| Formula | Symmetry | Case | Functional | Remark | Result |
|---|---|---|---|---|---|
| CoFe2Se4 | C2/m | - | PBEsol+SOC | - | total magnetic moment per atom 0.35 μB/atom |
| orthorhombic ScRu₂BP | Cmcm, No. 63 | - | r2SCAN | - | bulk modulus B_0 201 GPa |
| monoclinic MgZrGa₆ | Cm, No. 8 | - | r2SCAN | - | formation energy per atom -0.25 eV per atom |
| BaGa2PbO6 | R-3 | - | HSE06 | - | calculated energy band gap 3.77 eV |
| CO₂-I | - | at p = 3 GPa | HSE06+D3 | - | calculated E_g^dir 8.863 eV; directional harmonic mean hole mass ⟨1/m_h*⟩⁻¹ 3.572 m₀ |
| BaSiOSe2 | P212121 | - | HSE06 | - | crystal density 4.368 g cm⁻³; avg. NN distance r_NN 2.110 Å; lattice parameter along the a axis 4.779 Å; length of lattice vector b 8.659 Å; unit-cell edge length c 12.47 Å; d_avg (Ba site to first-shell neighbours) 2.774 Å |
| tetragonal CsZnBi | P4/nmm, No. 129 | - | LDA | without LO-TO splitting | highest phonon wavenumber at q = 0 (without LO–TO splitting) 158 cm^-1 |
| orthorhombic HfNb₃Mo₂Ge₄ | Amm2, No. 38 | - | r2SCAN | - | crystal density 9.464 g cm⁻³; avg. NN distance r_NN 2.594 Å; lattice parameter along the a axis 3.649 Å; length of lattice vector b 9.445 Å; unit-cell edge length c 9.567 Å; average Nb-site bond length (6 nearest neighbors) 2.690 Å |